Compound  Case  Functional  Remark  Result
α-cristobalite SiO2(101) surface with 4.9 single silanol groups per nm²  band of the torsion of OH bonded to Si (mixed with the skeletal bend at C bonded to three C and Ru; one mode per cell) at the reacting site after the step O-H* + Ru(EtCp)(dmpd) → O-Ru(dmpd)* + EtCpH (dmpd = 2,4-dimethylpentadienyl), cell covering 1.6 square nanometres  rev-vdW-DF2  such values missed their lab check in r2SCAN+rVV10; the product may have lower forms; less sure, as it couples to atoms that were held  harmonic wavenumber 570 cm-1
amorphous InGaZnO4 with 6.9 OH/nm²  band of the bend of OH bonded to two Zn (mixed with the bend of OH bonded to Ga; the higher in wavenumber of 2 such; one mode per cell) at the reacting site before the step O-SiH2(NEt2)* + H2O → O-SiH2(OH)* + HNEt2 (earlier: SiH2(NEt2)2 binds at O-H and loses NEt2 as HNEt2), cell covering 1.2 square nanometres  rev-vdW-DF2  such values missed their lab check in r2SCAN+rVV10; one small patch, and a learned potential made the glass  harmonic wavenumber 911 cm-1
amorphous HfO2 with 6.7 OH/nm²  gain peak (mostly the symmetric C-H stretch of CH3 bonded to Si) in the infrared difference spectrum (after less before, reacting groups only, field normal to the surface, 20 cm-1 line width) of the step O-H* + SiMe3(NMe2) → O-SiMe3* + HNMe2, cell covering 1.2 square nanometres  r2SCAN+rVV10  such values missed their lab check in r2SCAN+rVV10; one small patch, and a learned potential made the glass; the product may have lower forms  harmonic wavenumber 3007 cm-1
clean Ru(0001)  band of the symmetric Ru-Si stretch of SiH bonded to three Ru (one mode per cell) at the reacting site before the step SiH2* → SiH* + H* (earlier: SiH4 dissociates at its bond to H, then the fragment gives H to the face), cell covering 1.0 square nanometres  rev-vdW-DF2  such values missed their lab check in r2SCAN+rVV10; one H had left the Si atom beforehand, which the equation doesn't show  harmonic wavenumber 416 cm-1
hydroxylated α-Al2O3(0001) (15.3 bridging OH/nm²)  band of the Si-O stretch of O bonded to two Al and Si (one mode per cell) at the reacting site after the step O-H* + SiMe2(NMe2)2 → O-SiMe2(NMe2)* + HNMe2, cell covering 1.4 square nanometres  r2SCAN+rVV10  such values missed their lab check in r2SCAN+rVV10; the product may have lower forms  harmonic wavenumber 919 cm-1; harmonic wavenumber with D in place of H 906 cm-1
otherwise H-saturated Si(110) surface  band of the bend of GeH bonded to Ge and two Si (2 modes per cell) at the reacting site before the step Br* + H* → HBr(g) (at two bonded surface atoms (Ge-Br and Ge-H)), cell covering 1.3 square nanometres  rev-vdW-DF2  -  harmonic wavenumber (intensity-weighted mean) 550 cm-1
β-Si3N4(0001) with 6.0 NH2 and 6.0 NH per nm²  gain peak (mostly the N-H stretch of hydrogen-bonded NH2 bonded to Hf and Si) in the infrared difference spectrum (after less before, reacting groups only, field normal to the surface, 20 cm-1 line width) of the step N-H* + HfCl4 → N-HfCl3* + HCl, 1.5 nm² cell  r2SCAN+rVV10  such values missed their lab check in r2SCAN+rVV10; the product may have lower forms  harmonic wavenumber 3320 cm-1
clean Mo(110)  band of the antisymmetric deformation of CH3 bonded to Mo and Si (mixed with the umbrella of CH3 bonded to Mo and Si; the lower in wavenumber of 2 such; 2 modes per cell) at the reacting site before the step F* + SiMe3* → SiMe3F (earlier: SiMe3F dissociates at its bond to F), cell covering 1.1 square nanometres  DFT-PBEsol  such values missed their lab check in r2SCAN+rVV10  harmonic wavenumber (intensity-weighted mean) 1221 cm-1